Calculations on the reaction MoCl3* → MoCl2* + Cl* (further dissociation; following MoCl5 → MoCl4* + Cl* and then MoCl4* → MoCl3* + Cl*; the grafted Mo is bonded to five Co of the surface) on unpassivated Co(0001) surface (0.84 nm² cell) with r2SCAN+rVV10 (remark: not checked against measurements; the reference surface isn't in its lowest form) yield an activation barrier (from the start of the path) of 0.14 eV and a reverse barrier of 0.06 eV.
With r2SCAN+rVV10, we obtain for a free-standing (011) slab of nonpolar orthorhombic (Pbcn) ZrO2 with 5 cation layers (indexed on a 5.0 × 5.6 × 5.2 Å cell, bare) (remark: the same calculation in HSE06 missed its lab check; the Pbcn crystal isn't quite a minimum; it may have no barrier to the lower form; only metastable; the k-mesh can miss a band edge) an ionisation energy (from the bulk band edge, mean of both faces) of 6.65 eV.
With optB88-vdW//r2SCAN+rVV10, we obtain for the reaction HfCp(NMe2)3 → Hf(C5H5)(NMe2)2* + NMe2* (HfCp(NMe2)3 = (cyclopentadienyl)tris(dimethylamido)hafnium) at a full inhibitor layer of 1,3-dimethylimidazol-2-ylidene (bound by IMe → C5H7N2* + ½ H2; 3.8 per nm²), less one molecule per cell, on clean (0001) facet of Ru (1.57 nm² cell) (remark: not checked against measurements) a transition-state energy (relative to the separated reactants) of 1.77 eV, an activation barrier (from the adsorbed state) of 3.08 eV and a shift of the transition-state energy by the inhibitor (inhibited less uninhibited surface, each at its best site) of 3.48 eV.
With r2SCAN+rVV10, we obtain for a surface Cu atom (bonded to H and 9 Cu, and to Si of the adsorbate; 0.1 Å above the adsorbate-free surface's top heavy atom; one of 2 alike) beside intact adsorbed SiH3Me on uncovered (111) face of copper (coverage 1.14 per nm²) a bond length Cu-H of 1.60 Å, a shortest bond length Cu-Cu of 2.51 Å, a longest bond length Cu-Cu of 2.57 Å and a bond length Cu-Si (to the adsorbate) of 2.37 Å.
Calculations on H_i near the HfO2/SiO2/Si0.75Ge0.25(001) interface (Si0.75Ge0.25 strained to Si) (1.6 Å into the amorphous SiO2 from interface 4, the lower (001) face of Si0.75Ge0.25 against SiO2, bonded to 1 O at charge +1, bonded to 1 Si at charge -1, Fermi level at the VBM of Si0.75Ge0.25, against H2 molecules) with HSE (remark: one site in one model; probably a metastable form; not checked against measurements) yield a formation energy (charge -1) of 1.78 eV.
Calculations on gaseous PH2(OSiMe3) (name: (trimethylsiloxy)phosphine) with PBE0-D3(BJ)//ωB97X-D3(BJ) (remark: not checked against measurements; the ion is at best metastable) yield an adiabatic electron affinity of -0.48 eV and an anion vertical detachment energy of 2.05 eV.
Calculations on H2O adsorbed on a full inhibitor layer of acetic acid (bound by AcOH → C2H3O2* + ½ H2; 7.4 per nm²) on clean (110) facet of W (1.48 nm² cell) with r2SCAN+rVV10 yield a shortest distance from the molecule's H to the surface's O of 2.07 Å and a net Bader charge of the adsorbed molecule of -0.01 e.
With HSE06 on r2SCAN+rVV10 geometries, we obtain for Ti-doped polar orthorhombic ZrO2 (Pca2₁) with Ti on 12.5% of cation sites (stress-free, one quasi-random Zr28Ti4O64 cell, uniform polarization reversal through the tetragonal structure) (remark: not checked against measurements) a switching barrier of 34.3 meV per formula unit.
With GGA-PBEsol, we obtain for wurtzite-structure GaN containing 4.17 at.% magnesium and 4.17 at.% silicon relative to total cations (stress-free, one quasi-random Ga44Mg2Si2N48 cell, lowest unconstrained path found for polarization reversal in 48 formula units) (remark: not checked against measurements) a switching barrier of 112.0 meV per formula unit.
With rev-vdW-DF2, we obtain for NO adsorbed on Al-terminated θ-CuAl2(001) (remark: some starts fell apart, so it may be short-lived) a shortest bond from adsorbate N to surface Al of 1.86 Å, a shortest bond from adsorbate O to surface Al of 1.79 Å and a N-O bond length within the adsorbate of 1.47 Å.
With transition-state theory on rev-vdW-DF2//r2SCAN+rVV10, we obtain for pentakis(dimethylamido)tantalum adsorbed on a full inhibitor layer of acetic acid (bound by AcOH + OH* → C2H3O2* + H2O; 0.7 per nm²) on methylated a-SiO2 (SiOCH model) with 2.8 Si-CH3 and 1.4 OH per nm² (1.45 nm² cell, gas at 10 Pa) (remark: not checked against measurements; one patch of a glass that a learned potential made; the slab may have a lower form; with estimated vibrations) a log10 of the equilibrium fractional coverage by the intact molecule, ignoring reactions (250 °C) of -11.2.
With LDA on r2SCAN geometries, we obtain for the intrinsic-type stacking fault on the (111) plane of cubic ZnTe (F-43m) a fault energy of 24.3 mJ/m².